Simulation summary

[r2SCAN+SOC] monoclinic Ta2Re4W (space group C2/m, No. 12): density of electronic states g(E) within roughly 0.4 eV on either side of the Fermi level = 0.603 states/eV per atom
[r2SCAN+rVV10] tetragonal MnV2O4 (space group I4_1/amd, No. 141), substitutional Pb impurity at the vanadium site (Pb(V)), on 1 of 8 sublattice sites (remark: not the ground state; doubtful: the cells may differ in a second way, such as a distortion that only some of them made, so their differences needn't come from the stated change): density of electronic states g(E) within roughly 0.4 eV on either side of the Fermi level = 0.324 states/eV per atom
[HSE06] rhombohedral Sn2Te3 (space group R-3m, No. 166), neutral B interstitial defect (B(i)), simulation box of 35 atoms: density of electronic states g(E) within roughly 0.4 eV on either side of the Fermi level = 0.398 states/eV per atom
[r²SCAN] trigonal Au5Cu3Sn8 (space group P-3m1, No. 164), substitutional Si impurity at the Sn site (Si(Sn)) (site 4 of 4), on 1 of 24 sublattice sites: density of electronic states g(E) within roughly 0.4 eV on either side of the Fermi level = 0.335 states/eV per atom
[r2SCAN+rVV10] trigonal ordered PdTe1.25S0.75 (space group P3m1, No. 156), neutral Te vacancy defect (Vac(Te)) (site 2 of 5), simulation box of 36 atoms: density of electronic states g(E) within roughly 0.4 eV on either side of the Fermi level = 0.397 states/eV per atom
[WC] CdI2-type palladium ditelluride: density of electronic states g(E) within roughly 0.4 eV on either side of the Fermi level = 0.487 states/eV per atom
[r2SCAN+SOC] trigonal NbWIrO9 (space group P3, No. 143), neutral native Nb interstitial (Nb(i)), simulation box of 36 atoms: density of electronic states g(E) within roughly 0.4 eV on either side of the Fermi level = 0.306 states/eV per atom
[r2SCAN+SOC] IrIn6 (space group P4/mmm), Ge substituting for In (site 1 of 3), 1 in 24: density of electronic states g(E) within roughly 0.4 eV on either side of the Fermi level = 0.392 states/eV per atom